Calculated properties

With optPBE-vdW, we obtain for Br$_{6}$F$_{3}$LaLuY [Cm] (remark: doubtful) an electron band mass of 6.22 m0.
With HSEsol, we obtain for Y$_{3}$RhGa$_{3}$Si$_{2}$ (yttrium rhodium gallium silicide) [P-62m] a mean density of states in a window of roughly ±0.2 eV centred on E$_{F}$ of 0.192 states/eV per atom.
With r2SCAN, we obtain for Ta2WZrC4 [Cmmm] a mass density of 12.59 g/cc, a mean NN distance of 2.220 Å, a lattice parameter a of 6.347 Å, a b-axis lattice constant of 8.970 Å, a unit-cell edge length c of 3.174 Å and an average distance from the Zr site to its 6 nearest neighbors of 2.291 Å.
Calculations on In$_{2}$AlGa$_{3}$N$_{6}$ (indium aluminum gallium nitride) [P1] with PBEsol (remark: doubtful) yield a one-third of the trace of the high-frequency dielectric tensor of 6.613 and a zero-frequency electronic refractive index (directional average) of 2.572.
With r2SCAN-L, we obtain for MoNbAl6 [Cmmm] a mean density of states in a window of roughly ±0.2 eV centred on E$_{F}$ of 0.388 states/eV per atom.
With MS2, we obtain for LiYPdGe (lithium yttrium palladium germanide) [F-43m] a volume of 16.9 Å³ per atom.
Calculations on MgHf$_{2}$C (magnesium hafnium carbide) [P6$_{3}$/mmc] with MS-B86bl yield a mean density of states in a window of roughly ±0.2 eV centred on E$_{F}$ of 0.604 states/eV per atom.
With PBEsol+DMFT, we obtain for VTlF3 [Pm-3m] a maximum dynamically screened moment of a d shell in the paramagnetic state of 2.961 μB and a largest instantaneous d-shell magnetic moment of 2.998 μB.
Calculations on BeZn$_{3}$Te$_{4}$ (beryllium zinc telluride) [P-43m] ((001)-plane biaxial strain: -1.5%) with CAM-B3LYP yield a computed min. direct gap of 5.170 eV.
With r2SCAN, we obtain for MoPd$_{8}$ intermetallic [I4/mmm] a lattice parameter a of 8.263 Å, a unit-cell edge length c of 3.919 Å, a mass density of 11.76 g/cc and a mean NN distance of 2.697 Å.
With MACE-MPA-0 (machine-learned potential), we obtain for ScNbP$_{2}$ (scandium niobium phosphide) [R-3m] a minimum optical phonon frequency ω$_{min}$ at the Γ point (imaginary modes negative) of 123.2 cm^-1.
With HSE06, we obtain for In$_{2}$S$_{3}$ (indium sulfide) [I4$_{1}$md] an E$_{form}$ of -0.65 eV/atom. In the lab, In2S3 (I41/amd) shows a formation enthalpy of -355.6 kJ/mol (298 K).
With r2SCAN, we obtain for Al$_{2}$WO$_{6}$ (aluminum tungsten oxide) [P-31m] ((0001)-plane biaxial strain: -3.6%) (remark: without LO-TO splitting) a highest phonon wavenumber at q = 0 (without LO–TO splitting) of 926 cm^-1.
Calculations on Ga$_{2}$S$_{3}$TeTl$_{2}$ [P3m1] (under 0.5 GPa pressure) with r2SCAN+D3(BJ) yield a lattice parameter a of 3.888 Å, a unit-cell edge length c of 16.12 Å, a mass density of 6.074 g/cc, a mean NN distance of 2.546 Å, a min. Ga–1NN distance of 2.426 Å and a longest Ga bond length in the first coordination shell of 2.618 Å.
With PBEsol, we obtain for CrNiP [P-62m] an E$_{form}$ of -0.58 eV/atom.
With M11, we obtain for half-Heusler FeNbSb (-3% biaxial strain parallel to (001), zero out-of-plane strain) a computed min. direct gap of 7.119 eV.